{"compound": "tetragonal GdFe₂B₂", "space_group": "I4/mmm, #139", "system": "(100) facet, slab thickness = 5.4 Å", "method": "PBEsol+SOC", "mean density of states in a window of roughly ±0.2 eV centred on E_F [states/eV per atom]": 0.764, "maximum spin magnetic moment on a single atom [μ_B]": 6.717, "maximum absolute m_orb over all atomic sites [μ_B]": 0.062}
{"compound": "tetragonal ZrAuGa₂", "space_group": "P4/mmm, #123", "method": "DFT-r2SCAN", "lattice constant a [angstrom]": 4.192, "lattice parameter c [angstrom]": 3.972}
{"compound": "hexagonal BaHf₃N₄", "space_group": "P6₃/mmc, #194", "system": "point defect Zr_Hf (site 2 of 2), 1 of 18 replaced", "method": "optPBE-vdW", "remark": "doubtful: it includes the strain energy of another functional's geometry", "substitutional energy [eV]": 0.08}
{"compound": "Ta4Rh", "space_group": "I4/m", "method": "DFT-r2SCAN", "mean density of states in a window of roughly ±0.2 eV centred on E_F [states/eV per atom]": 0.638}
{"compound": "Mg5Rh6P", "space_group": "C2/m", "system": "Ni substituting for Rh (13-fold site), 1 in 12", "method": "DFT-HSE06", "remark": "doubtful: it includes the strain energy of another functional's geometry", "substitutional energy [eV]": 0.76}
{"compound": "orthorhombic Ag₆Au₂Al", "space_group": "Immm, #71", "method": "PET-OMAD-S (machine-learned potential)", "G_VRH [GPa]": 37.20, "VRH-averaged elastic modulus E [GPa]": 101.3, "highest Γ-point phonon frequency of the simulation cell [cm⁻¹]": 204.1, "enthalpy of mixing ΔH_mix from the I4/mmm end members Ag₈Al and Au₈Al [meV per atom]": -22.92, "Hill-averaged Poisson ratio": 0.362, "longitudinal sound speed in the polycrystalline material [km/s]": 3.793}
{"compound": "Ta4GaAlC2", "space_group": "P-6m2", "system": "(11-20) surface, 4.6 Å film", "method": "DFT-PBEsol", "surface energy γ [J/m^2]": 2.91}
{"compound": "Ta2Ru5As", "space_group": "Pbam", "system": "Ti substituting for Ta, 1 in 8", "method": "DFT-PBEsol", "mean density of states in a window of roughly ±0.4 eV centred on E_F [states/eV per atom]": 0.515}
{"compound": "cubic Co₆BSnPb", "space_group": "F4̄3m, #216", "method": "PBEsol+DMFT", "maximum PM-phase persistent d-shell moment [μ_B]": 0.507, "largest equal-time local magnetic moment of any d shell [μ_B]": 1.495, "m*/m_band": 1.933}
{"compound": "tetragonal Co₄Ni₅", "space_group": "I4/mmm, #139", "system": "(001) facet, slab thickness = 3.5 Å", "method": "PBEsol+DMFT", "maximum PM-phase persistent d-shell moment [μ_B]": 1.579, "largest equal-time local magnetic moment of any d shell [μ_B]": 1.851, "m*/m_band": 5.106}
{"compound": "tetragonal NaAg₄Cl₅", "space_group": "I4/mmm, #139", "system": "(100) facet, slab thickness = 7.7 Å", "method": "vdW-DF-cx", "remark": "doubtful: it includes the strain energy of another functional's geometry", "surface energy γ [J/m^2]": 0.52}
{"compound": "Hg2ZnSTe2", "space_group": "P3m1", "method": "DFT-HSE06", "theoretical E_gap [eV]": 0.00}
{"compound": "trigonal Sr₃Mg₂Au₄Ga₂", "space_group": "P3̄m1, #164", "system": "neutral point defect V_Au (4-fold site), 33 atoms per supercell, pure elements as reference", "method": "WC", "remark": "doubtful: it includes the strain energy of another functional's geometry", "formation enthalpy [eV]": 1.46}
{"compound": "tetragonal Sc₃ZnAl₂", "space_group": "P4/mmm, #123", "system": "(110) facet, slab thickness = 9.3 Å", "method": "DFT-HSE06", "E_vac − E_F [eV]": 3.76}
{"compound": "TiAu4", "space_group": "I4/m", "system": "(101) surface, 6.7 Å film", "method": "EAM (force field)", "surface energy γ [J/m^2]": 1.17}
{"compound": "monoclinic Sc₄BBrCl₄", "space_group": "C2/m, #12", "system": "(010) facet, slab thickness = 3.6 Å", "method": "DFT-HSE06", "ionization potential (IP) [eV]": 3.32}